[LAK] CaSn4 (I4/mmm, No. 139): D(E) averaged from about 0.2 eV below to about 0.2 eV above EF = 0.519 states/eV per atom
[HSE06] TiNb2Mo3 (Cmm2, No. 35), +2.4% biaxial strain in the (100) plane: D(E) averaged from about 0.2 eV below to about 0.2 eV above EF = 0.803 states/eV per atom, E_strained − E_unstrained = 20.93 meV atom⁻¹, average in-plane normal stress (+ tensile, − compressive) = 8.218 GPa
[HSE06] Fe4Al3 (I4/mmm), +4.5% uniaxial strain along [001]: D(E) averaged from about 0.2 eV below to about 0.2 eV above EF = 0.269 states/eV per atom, spin polarisation near the Fermi level = -18.96 %, maximum local spin moment = 3.035 Bohr magnetons, E_strained − E_unstrained = 9.175 meV atom⁻¹, uniaxial normal stress (compression negative) = 4.447 GPa
[LDA] Ca2Cu2SiGe (P-6m2), on the lattice of Ca2Zn2SiGe: D(E) averaged from about 0.2 eV below to about 0.2 eV above EF = 0.765 states/eV per atom
[vdW-DF3-opt1] LaNi3Si (P4mm): D(E) averaged from about 0.2 eV below to about 0.2 eV above EF = 0.775 states/eV per atom
[mBEEF] Pt2GeSi (Cm), on the lattice of Sn2GeSi (remark: doubtful: the cell isn't fully relaxed): D(E) averaged from about 0.2 eV below to about 0.2 eV above EF = 0.388 states/eV per atom, mean Fermi speed = 7.095 10⁵ m/s
[WC] Nb2CSb (P63/mmc), on the lattice of Hf2CSb: D(E) averaged from about 0.2 eV below to about 0.2 eV above EF = 0.744 states/eV per atom
[PBEsol] CaAg2In (Fm-3m): D(E) averaged from about 0.2 eV below to about 0.2 eV above EF = 0.433 states/eV per atom, mean Fermi speed = 8.118 10⁵ m/s, G_Hill = 20.77 GPa, VRH Young's modulus = 56.33 GPa, elastic stiffness constant C11 = 80.07 GPa, elastic stiffness constant C12 = 57.66 GPa